Simulation summary

WMo3N4 (space group #164), neutral C(i) center, 32-site supercell, all Δμ = 0 relative to the elemental phases by LAK (remark: doubtful: it includes the strain energy of another functional's geometry) => defect formation energy 5.26 eV
Pt4Ge3Si3 (space group #187), neutral V(Ge) center (7-fold site), periodic cell with 30 atoms by PBE => density of states within about 0.4 eV of the Fermi level 0.335 states/eV per atom